TiPt₁₂In₃ intermetallic in P4/mmm, neutral vacant In site (site 2 of 2), 32-atom cell, from the pure elements
functional: PBEsol
formation energy: 2.97 eV

MgZn₅S₄Se₂ in P3m1, neutral vacant S site (site 2 of 4), 36-atom cell, from the pure elements
functional: HSE06
remark: doubtful: it includes the strain energy of another functional's geometry
formation energy: 4.01 eV